Calculated properties

According to r2SCAN, an O vacancy holding one H (charge 0; as H on metal; the missing O was bonded to 1 Ga and 2 Zn; nearest metals Ga at 1.8 Å, Zn at 1.9 Å, Zn at 2.1 Å, Zn at 3.0 Å and Ga at 3.4 Å) in amorphous Ga-Zn-O with Ga:Zn = 1:2 (remark: not checked against measurements; a learned potential made the glass; this form is never the stable one in HSE06) has a standard deviation of the full EPR spectrum due to In, Ga and H hyperfine splittings of 1.7 mT, a residual In, Ga and H hyperfine-induced ESR width without the dominant nucleus (SD of the full spectrum about its centre) of 1.3 mT and a spin-density participation ratio normalised to a cell of about 160 atoms of 0.043.
At the r²SCAN-D4//ωB97X-D3(BJ) level, the gas-phase dissociative ionization e⁻ + NiMe2 → NiMe⁺ + CH3 + 2 e⁻ (remark: not checked against measurements; a ground state's spin is unsure) shows an E_th (thermochemical, 0 K) of 9.91 eV.
According to harmonic transition-state theory on RPBE//rev-vdW-DF2, the reaction Ru(tmm)(CO)3* → Ru(CO)3* + tmm* on Ru(0001) precovered with 5.0 O per nm² (1.59 nm² cell, tmm: trimethylenemethane) (remark: DFT didn't follow the whole path; may be too fast, as any rise to the separated fragments isn't counted) has a log10 of the forward rate constant in s⁻¹ at 200 °C of 4.7, a log10 of the forward rate constant in s⁻¹ at 300 °C of 6.1, a log10 of the forward rate constant in s⁻¹ at 400 °C of 7.1 and a base-10 logarithm of the reaction probability per incident gas molecule at 300 °C, if not blocked by the layer of -11.9.
At the r²SCAN-D4//ωB97X-D3(BJ) level, dissociative electron capture by gaseous CH2FCH2F to form atomic hydrogen and CH2FCHF⁻ (a loose cluster of fragments) (parent molecule: 1,2-difluoroethane) (remark: not checked against measurements) shows an E_th (thermochemical, 0 K) of 2.05 eV.
According to r²SCAN+rVV10, O2 adsorbed on bare W(110) (coverage 0.88 per nm², intact) (remark: this method missed its lab check; at best metastable, as a reacted form is lower in r2SCAN+rVV10) has an E_ad (negative values indicate attraction to the surface) of -1.39 eV.
According to r²SCAN+rVV10, the reaction Si2H6(g) + H* → Si2H5* + H2(g) (exchange with a surface group; the molecule's Si atom gives one of its own H atoms to the leaving group, and takes the surface's) at a surface Si atom on Si(111) covered with adsorbed hydrogen (1.15 nm² surface cell) (remark: not checked against measurements) has an E_ads before reaction (negative = bound) of -0.20 eV, a reaction energy with reactants and products at infinite separation of -0.29 eV, an energy of the adsorbed products relative to the separated reactants, prior to desorption of -0.32 eV and an E_des of the gas-phase product of 0.03 eV.
According to harmonic transition-state theory on rev-vdW-DF2, the elementary step CH3C* → CH3* + C* on Al3Ta(110) with Al termination (remark: this method missed its lab check on barriers) has a log10 of the forward rate constant in s⁻¹ at 200 °C of -7.1, a log10 of the forward rate constant in s⁻¹ at 300 °C of -3.6 and a log10 of the forward rate constant in s⁻¹ at 400 °C of -1.0.
At the HSE06 + Boltzmann transport with a constant mean free path level, ScPtGe (space group Pnma) (r2SCAN structure, axes b < a < c) (remark: the same calculation in r2SCAN missed its lab check; so anisotropic that a polycrystal's value can lie far from the mean) shows a n_H(295 K) from the magnitude of the mean Hall coefficient of 2.31 ×10²² cm⁻³ and a μ_Hall/ℓ (T = 295 K, MFP ℓ in nm) of 1.49 cm²/Vs.
At the ωB97M-V/SMD//B3LYP-D4 level, the aqueous cleavage of the Si-O bond of Si(OH)3-OH by HF with HCl (associative route in 1 M pre-associated etchant with 3 extra explicit solvent waters) (remark: this method missed its lab check; the change with temperature is unreliable) shows an overall free-energy barrier ΔG‡ (80 °C, largest climb from the reactants or any earlier minimum) of 66.5 kJ/mol and a decadic logarithm of the Eyring–Polanyi rate per bond in s⁻¹ at 80 °C with the pre-formed etchant complex at 1 mol dm⁻³ of 3.0.
At the ωB97M-V//ωB97X-D3(BJ) level, the gas-phase dissociative ionization e⁻ + AlF3(CO) → AlF3 + CO⁺ + 2 e⁻ (remark: not checked against measurements) shows an E_th (thermochemical, 0 K) of 14.79 eV.
At the r2SCAN level, Co diffusion via vacancies in RuAl (space group Pm-3m) (replacing ruthenium, with a ruthenium-site vacancy as its partner) (remark: this method missed its lab check; an upper bound) shows an E_a for diffusion at constant c_v of 2.13 eV.
According to rev-vdW-DF2, an ordered monolayer of the phosphonic acid C6H7O3P (R-PO(OH)2 → RPO3H* + H*, R = phenyl, H* on a surface anion) on bare Cu2O(111) (remark: not checked against measurements; a non-stoichiometric surface may be more stable; a small difference, which magnifies errors; at one density or more, not every molecule is bonded to the surface; at one density or more, protons moved, so the layer isn't quite the equation's product; at one density or more, includes a rearrangement of the surface) has a ΔE per added molecule (3.23 → 4.84 molecules/nm², ΔE < 0 favorable) of -1.6 eV.
According to optB88-vdW//rev-vdW-DF2, the reaction AlH(CH3)2* + RhCl3* → AlH(CH3)2Cl* + RhCl2* on the Al/Rh-terminated RhAl(110) surface (remark: the same calculation in rev-vdW-DF2 missed its lab check; a bond is so stretched that an adsorbate may be little more than its pieces; the saddle is only one stage's, and another may be higher; DFT didn't follow the whole path) has an E_TS − E_IS, with the reactants adsorbed separately as the initial state of 0.10 eV.
According to PBEsol on r²SCAN geometries, substitutional La solute on the Nb site at a coherent (112) twin boundary in Nb (space group Im-3m) (laterally displaced from the ideal structure) (remark: not checked against measurements) has a segregation energy at the site closest to the fault plane (negative = bound) of -0.084 eV.
At the CCSD(T)//ωB97X-D3(BJ) level, the electron-induced heterolytic cleavage MnF3 → MnF2⁺ + F⁻ in the gas phase (remark: not checked against measurements) shows an E_th (thermochemical, 0 K) of 11.05 eV.
According to r2SCAN, a Tc-for-Ga substitution in monoclinic Ga2O3 (on the Ga site with 6 O neighbours at a mean 2.00 Å, net spin 1 μB at charge +3 and 2 μB at charge +2, in a metastable form at charge +3) (remark: one charge would lose its carrier to a band; this method missed its lab check) has an ε(+3/+2) − E_v of -0.27 eV and an E_c − ε(+3/+2) of 3.29 eV.
According to rev-vdW-DF2//r²SCAN+rVV10, the reaction Ru(tmm)(CO)3 → Ru(tmm)(CO)2* + CO (Ru(tmm)(CO)3 = tricarbonyl(trimethylenemethane)ruthenium) at a full inhibitor layer of butanethiol (bound by BuSH + OH* → C4H9S* + H2O; 3.0 per nm²) on hydroxylated monoclinic ZrO2(-111), with 4.5 bridging OH per nm² (1.33 nm² cell) (remark: not checked against measurements) has an E(adsorbed products) − E(separated reactants) of 1.22 eV.
At the RPBE//rev-vdW-DF2 level, the dissociation of adsorbed SiSiSi into adsorbed Si2 and Si on Mo(110) (remark: no saddle, as the path falls straight to the products) shows a peak energy of the proposed reaction pathway with respect to the adsorbed reactant of 0.59 eV.
At the RPBE//r²SCAN+rVV10 level, the reaction O-H* + HfCl4 → O-HfCl3* + HCl (first ligand exchange) on β-Si3N4(0001) with 6.0 OH and 6.0 NH per nm² (1.50 nm² cell) (remark: r2SCAN+rVV10 missed its lab check on barriers; a lower path may exist) shows an activation barrier relative to the adsorbed state of 1.18 eV, a transition-state energy relative to the separated reactants of 1.47 eV, an E_a,rev (from an intermediate) of 0.35 eV and a maximum uphill energy along the full pathway through desorption, from any state to any later one of 1.47 eV.
At the r²SCAN+rVV10 level, a short-circuited SrRuO3/PbTiO3/SrRuO3 (001) capacitor with a tetragonal P4mm film and SrO-terminated electrodes (17 cation planes thick, ending in TiO2, cubic perovskite SrRuO3 strained to fit the film, abrupt single-domain model, at the interface that the polarization points away from) (remark: not checked against measurements) shows a surface density of contacts between the film's Ti and the electrode's Sr of 26.6 per nm², a shortest contact distance between film Ti and electrode Sr atoms of 3.36 Å, a mean interfacial bond length between film Ti and electrode Sr of 3.36 Å, a surface density of contacts between the film's Pb and the electrode's Sr of 6.6 per nm², a shortest contact distance between film Pb and electrode Sr atoms of 3.98 Å and a mean interfacial bond length between film Pb and electrode Sr of 3.98 Å.
According to r²SCAN+rVV10 + SOC, Bi_In defect in a free-standing InSe monolayer (remark: such values missed their lab check) has an ε(+2/+1) − E_v of -0.23 eV, an E_c − ε(+2/+1) of 2.28 eV, a (+2/+1) transition level referenced to vacuum of -6.47 eV, an ε(+1/0) − E_v of 0.37 eV, an E_c − ε(+1/0) of 1.68 eV and a (+1/0) transition level referenced to vacuum of -5.88 eV.
At the RPBE//r²SCAN+rVV10 level, the reaction Si2H6(g) → SiH3* + SiH3* (dissociative adsorption; SiH3 goes to the Ge atom and SiH3 to the Si atom) at two bonded surface atoms (bare Si and bare Ge) on H-terminated Si(110) except at the reaction site (surface cell area 1.25 nm²) (remark: not checked against measurements) shows a reactant adsorption energy (negative if bound) of 0.23 eV and a reaction energy ΔE, separated reactants → product of -1.13 eV.
According to r2SCAN, an O atom (bonded to 2 In and 1 Ga at 1.86 to 2.13 Å) (the higher in coupling of 2 such) in amorphous In-Ga-O with In:Ga = 2:1 (quenched, defect-free, sample ID 1) (remark: such values missed their lab check; a learned potential made the glass) has an oxygen-17 quadrupolar coupling C_Q of 5.79 MHz and a η (EFG) of 0.42.
According to r²SCAN ΔSCF on r²SCAN+rVV10 geometries, a C atom (bonded to H and 2 C, and to Ni of the surface; one of 4 alike) of intact adsorbed CpH on bare NiAl(110) (coverage 1.08 per nm²) (remark: not checked against measurements) has a core-level C 1s binding-energy shift (relative to C bonded to H and 2 C in gaseous CpH, 1.35 and 1.49 Å from its heavy neighbours, after adding the adsorbate-free surface's work function) of -0.98 eV, an initial-state part of the C 1s shift (relative to C bonded to H and 2 C in gaseous CpH, 1.35 and 1.49 Å from its heavy neighbours, after adding the adsorbate-free surface's work function) of 2.00 eV and a final-state (screening) part of the C 1s shift (relative to C bonded to H and 2 C in gaseous CpH, 1.35 and 1.49 Å from its heavy neighbours, after adding the adsorbate-free surface's work function) of -2.98 eV.